When CeZn$_{6}$Al$_{3}$ (space group P6/mmm) is calculated with r2SCAN, the formation energy per atom is -0.22 eV per atom.
When SrCrSi$_{2}$O$_{6}$ (space group C2/c) is calculated with r2SCAN, the formation energy per atom is -2.87 eV per atom.
Experiment gives HgBr2 (Cmc21) a formation enthalpy of -40.8 kcal/mol (single crystal, 298 K). We ran r2SCAN+rVV10 on HgBr$_{2}$ (space group C2/m) and found that its formation energy per atom is -0.54 eV per atom.
We ran PBE on LiNiFeF6 (space group Cm) and found that its formation energy per atom is -2.18 eV per atom.
We ran PBE on SrHf(BO3)2 (space group R-3) and found that its formation energy per atom is -2.96 eV per atom.
When AgBi2O2Br3 (space group Imm2) is calculated with r2SCANh, the formation energy per atom is -0.96 eV per atom.
We ran PBE on Sr$_{3}$SiO$_{4}$I$_{2}$ (space group C2/c) and found that its formation energy per atom is -2.64 eV per atom.
When Fe2P-type Pt$_{2}$Ge (spin-unpolarized) is calculated with PBE, the formation energy per atom is -0.35 eV per atom.